{"formula": "Y3ReB7", "sg": "#63", "case": "ε_biax = -2.4% in the (001) plane", "xc": "PET-OMat-S (machine-learned potential)", "E(ε) − E(0) [meV/atom]": 16.33, "mean in-plane normal stress in the tension-positive convention [GPa]": -9.475}
{"formula": "LaAgOS", "sg": "#156", "case": "+2.25% [1-100]/[0001] shear strain", "xc": "GGA-PBE", "E(ε) − E(0) [meV/atom]": 0.323, "shear stress [GPa]": 0.203}
{"formula": "MoSeTe", "sg": "R3m", "case": "+1.2% biaxial strain in the (0001) plane", "xc": "PBE+D3(BJ)", "E(ε) − E(0) [meV/atom]": 3.234, "mean in-plane normal stress in the tension-positive convention [GPa]": 2.104}
{"formula": "Pt3PdGe2Si2", "sg": "#6", "case": "uniaxial [100] strain of -1.6%", "xc": "PET-OMAD-S (machine-learned potential)", "E(ε) − E(0) [meV/atom]": 1.431, "longitudinal stress in uniaxial tension (+) or compression (−) [GPa]": -1.782}
{"formula": "GeSiO4", "sg": "Cmmm", "case": "+1% uniaxial strain along [010]", "xc": "GGA-PBEsol", "E(ε) − E(0) [meV/atom]": 1.125, "longitudinal stress in uniaxial tension (+) or compression (−) [GPa]": 4.666}
{"formula": "Ba2PbHf3O9", "sg": "#123", "case": "ε_biax = +1.5% in the (110) plane", "xc": "GGA-PBE", "remark": "doubtful", "E(ε) − E(0) [meV/atom]": 5.992}
{"formula": "Al2NP", "sg": "#160", "case": "ε_biax = -0.75% in the (0001) plane", "xc": "optB86b-vdW", "E(ε) − E(0) [meV/atom]": 1.246, "mean in-plane normal stress in the tension-positive convention [GPa]": -1.697}
{"formula": "InGaO3", "sg": "#148", "case": "uniaxial [1-100] strain of -1.6%", "xc": "PET-OMat-S (machine-learned potential)", "E(ε) − E(0) [meV/atom]": 1.986, "longitudinal stress in uniaxial tension (+) or compression (−) [GPa]": -3.372}
{"formula": "Se", "sg": "#152", "case": "ε_biax = +1% in the (0001) plane", "xc": "PBE+D3(BJ)", "E(ε) − E(0) [meV/atom]": 0.351, "mean in-plane normal stress in the tension-positive convention [GPa]": 0.288}
{"formula": "TaMo2CN2", "sg": "#8", "case": "ε_biax = -1.6% in the (100) plane", "xc": "PET-OMat-S (machine-learned potential)", "E(ε) − E(0) [meV/atom]": 12.47, "mean in-plane normal stress in the tension-positive convention [GPa]": -12.05}
{"formula": "Si5GeP8", "sg": "#6", "case": "ε_biax = +1.5% in the (010) plane", "xc": "SevenNet-0 (machine-learned potential)", "E(ε) − E(0) [meV/atom]": 2.776, "mean in-plane normal stress in the tension-positive convention [GPa]": 1.330}
{"formula": "GaAs", "case": "uniaxial [111] strain of +1%", "xc": "GGA-PBEsol", "E(ε) − E(0) [meV/atom]": 0.824, "longitudinal stress in uniaxial tension (+) or compression (−) [GPa]": 1.280}